Computed values

PBE0-D3(BJ)//ωB97X-D3(BJ) run on Al⁻ formation via the gas-phase ion-pair process Al(NH3) + e → Al⁻ + NH3⁺ + e (remark: not checked against measurements; a structure keeps a stray imaginary mode) finished: E_th (thermochemical, 0 K) = 10.08 eV
CCSD(T)//ωB97X-D3(BJ) run on electron-impact fragmentation of FeOCl gas into the cation FeCl⁺ and the atomic anion O⁻ (remark: not checked against measurements; some of this molecule's thresholds have a large triples correction; a ground state's spin is unsure) finished: E_th (thermochemical, 0 K) = 11.42 eV
r2SCAN-D4//ωB97X-D3(BJ) run on dissociative ionization of gaseous GaCl2(AsH3) to GaCl2⁺ + AsH3 + 2e⁻ by electron impact (remark: not checked against measurements) finished: E_th (thermochemical, 0 K) = 8.66 eV
ωB97M-V//ωB97X-D3(BJ) run on gas-phase dissociative electron attachment e⁻ + ZrPhCl3 → ZrPhCl2⁻ + Cl (remark: not checked against measurements; a ground state's spin is unsure) finished: E_th (thermochemical, 0 K) = 3.79 eV
B2GP-PLYP-D3(BJ)//ωB97X-D3(BJ) run on the gas-phase ion-pair formation e⁻ + SiH2Ph → SiHPh⁺ + H⁻ + e⁻ (remark: not checked against measurements) finished: E_th (thermochemical, 0 K) = 9.98 eV
r2SCAN-D4//ωB97X-D3(BJ) run on La⁻ + S channel of DEA to gaseous LaS (remark: not checked against measurements; an atom's spin-orbit lowering may be too small) finished: E_th (thermochemical, 0 K) = 5.30 eV
CCSD(T)//ωB97X-D3(BJ) run on gas-phase ion-pair formation e⁻ + SiCpF → SiCp⁺ + F⁻ + e⁻ (remark: not checked against measurements) finished: E_th (thermochemical, 0 K) = 7.92 eV
ωB97M-V//ωB97X-D3(BJ) run on the gas-phase dissociative ionization e⁻ + SH(NEt2) → S(NEt2)⁺ + H + 2 e⁻ (remark: not checked against measurements) finished: E_th (thermochemical, 0 K) = 10.33 eV
PBE0-D3(BJ)//ωB97X-D3(BJ) run on fragmentation of an isolated AlF(OH)2 molecule into AlF(OH)⁻ and OH upon electron attachment (remark: not checked against measurements) finished: E_th (thermochemical, 0 K) = 3.66 eV
ωB97M-V//ωB97X-D3(BJ) run on electron-impact fragmentation of TeO3 gas into the cation TeO2⁺ and the atomic anion O⁻ (remark: not checked against measurements; unsure, as CCSD(T) disagrees) finished: E_th (thermochemical, 0 K) = 10.93 eV
CCSD(T)//ωB97X-D3(BJ) run on gas-phase dissociative ionization e⁻ + EtCHO → CH3CHCHO⁺ + H + 2 e⁻, parent molecule: propanal finished: E_th (thermochemical, 0 K) = 12.53 eV
ωB97M-V//ωB97X-D3(BJ) run on gas-phase dissociative electron attachment e⁻ + EtCHO → CH3CH2CO + H⁻, parent molecule: propanal (remark: not checked against measurements) finished: E_th (thermochemical, 0 K) = 3.01 eV